r²SCAN predicts that Y6Zn5Ga (Cmmm) has a states at the Fermi level of 0.86 per eV per atom.
r²SCAN gives tetragonal Ta₄NbIr₅ (P4/mmm, No. 123) a states at the Fermi level of 0.70 per eV per atom.
r²SCAN predicts that Ni3Cu (Cmmm) has a states at the Fermi level of 0.98 per eV per atom.
r²SCAN+rVV10 gives vacancy-ordered double perovskite rubidium hexaiodopalladate(IV) a states at the Fermi level of 0.16 per eV per atom.
r²SCAN gives tetragonal Sr₂Au₃Ga₄Al (P-4m2, No. 115) a states at the Fermi level of 0.39 per eV per atom.
r²SCAN gives orthorhombic W₂Rh₃Ir₃ (Amm2, No. 38) a states at the Fermi level of 0.63 per eV per atom.
r²SCAN gives tetragonal TaIr₂Cu (I4/mmm, No. 139) a states at the Fermi level of 0.47 per eV per atom.
r²SCAN gives orthorhombic Y₃Ni₂Ge₇ (Cmmm, No. 65) a states at the Fermi level of 0.29 per eV per atom.
r²SCAN gives cubic Ba₂SnSbO₆ (Fm-3m, No. 225) a states at the Fermi level of 0.082 per eV per atom.
r²SCAN predicts that tetragonal Sr₂Cu₃GaGe₄ (P-4m2, No. 115) has a states at the Fermi level of 0.33 per eV per atom.
r²SCAN gives rhombohedral Sc₂Pt₂Zn₁₅ (R-3m, No. 166) a states at the Fermi level of 0.42 per eV per atom.
r²SCAN gives Ti2NbSi2 (P4/mbm) a states at the Fermi level of 0.45 per eV per atom.
r²SCAN+rVV10 predicts that Sc5Te6 (C2/m) has a states at the Fermi level of 0.58 per eV per atom.
r²SCAN gives orthorhombic MgAu₂Ga₃ (Immm, No. 71) a states at the Fermi level of 0.26 per eV per atom.
r²SCAN gives hexagonal MgHf₂Zr₆ (P-6m2, No. 187) a states at the Fermi level of 0.98 per eV per atom.
r²SCAN predicts that hexagonal UReB₃ (P6₃/mmc, No. 194) has a states at the Fermi level of 0.47 per eV per atom.